Computed values

Mo deposition on an Mo(110) substrate by thermal ALD with sequential exposures to MoO2F2 and then CO, doses: 10 Pa for 2 s then 100 Pa for 10 s, with 5 s purges
functional: a mean-field microkinetic model on rev-vdW-DF2 (worse than guessing on published processes)
remark: this model missed its lab check; saturation is unsure, as dense layers rebuild the surface; no growth of Mo, with solid C favoured; that may be false, as this functional puts deposition too far uphill; not yet steady
net GPC (Mo, 300 °C): 0.00 atoms/nm²
net GPC (Mo, 400 °C): 0.070 atoms/nm²

thermal ALD of MoSi2 on Si-terminated tetragonal MoSi2(112) from MoI4, then SiH3Cl, doses: 10 Pa for 2 s then 100 Pa for 10 s, with 5 s purges
functional: a mean-field microkinetic model on r2SCAN+rVV10//rev-vdW-DF2 (worse than guessing on published processes)
remark: this model missed its lab check; growth from the precursor alone may be false; some by-products' volatility is assumed; no growth of MoSi2; that may be false, as this functional puts deposition too far uphill; not yet steady
net GPC (Mo, 100 °C): 0.014 atoms/nm²
net GPC (Si, 100 °C): -0.010 atoms/nm²
net GPC (Mo, 200 °C): 0.0053 atoms/nm²
net GPC (Si, 200 °C): 0.00 atoms/nm²
net GPC (Mo, 300 °C): 0.14 atoms/nm²
net GPC (Si, 300 °C): 0.056 atoms/nm²

thermal ALD of Mo3Si on Si-terminated Mo3Si(110) using MoBr4 and then SiH2I2, doses: 10 Pa for 2 s then 100 Pa for 10 s, with 5 s purges
functional: a mean-field microkinetic model on r2SCAN+rVV10//rev-vdW-DF2 (worse than guessing on published processes)
remark: this model missed its lab check; growth from the precursor alone may be false; some by-products' volatility is assumed; self-limited growth, off the film's composition
net GPC (Mo, 100 °C): 1.8 atoms/nm²
net GPC (Si, 100 °C): 3.6 atoms/nm²
net GPC (Mo, 200 °C): 4.8 atoms/nm²
net GPC (Si, 200 °C): 9.6 atoms/nm²